DFT results

Task: estimate the HSE06 result for trigonal ZnCoSr2O2Te2 [P3m1].
Answer: theoretical bandgap 1.77 eV

Q: What does PBE0 give for rhombohedral Ca4As2ClI [R-3m]?
A: The theoretical bandgap is 2.97 eV.

Task: estimate the r2SCAN result for rhombohedral GaNi2BiO6 [R3] ((11-20)-plane biaxial strain: -3.6%, cell clamped out of plane).
Answer: magnetization M 0.20 Bohr magnetons per atom

Task: estimate the r2SCAN result for C8H5ClN4 [P-1] (+0.5% biaxial strain in the (001) plane).
Answer: theoretical minimum direct energy gap 2.995 eV

Q: What does Hartree-Fock give for orthorhombic CuScBaTe2Se [Cmc21]?
A: The theoretical minimum direct energy gap is 6.765 eV.

Task: estimate the HSE06 result for tetragonal Cu2La3 [I4/mmm].
Answer: lowest zone-center optical phonon frequency (negative if imaginary) 51.98 cm^-1

Task: estimate the SevenNet-0+D3(BJ) (machine-learned potential) result for monoclinic Zn2Ba2PSbO [Cm] (remark: doubtful: it relaxed to a cell whose proportions differ from the given one's by over 8%).
Answer: formation enthalpy -1.14 eV atom⁻¹

Task: estimate the PBEsol result for orthorhombic PdTl2S2 [Cmc21].
Answer: formation enthalpy -0.33 eV atom⁻¹

Q: What does SOGGA give for tetragonal ZnIr2Cr [P4/mmm]?
A: The mean atomic volume is 13.0 Å³/atom.

Task: estimate the PBEsol result for Cs2NaScCl6 [P4/mmm] (P4/mmm order with 33% unlike pairs).
Answer: theoretical bandgap 1.55 eV

Q: What does PBEsol+DMFT give for monoclinic Ni2VTe6 [C2/m] (at 6 GPa)?
A: The maximum long-time d-shell magnetic moment in the paramagnetic phase is 1.657 μB, the maximum instantaneous local moment of a d shell is 2.382 μB and the quasiparticle mass enhancement 1/Z is 2.313.

Task: estimate the mTASK result for tetragonal SbOCl [P4/nmm].
Answer: median energy of optical transitions 7.141 eV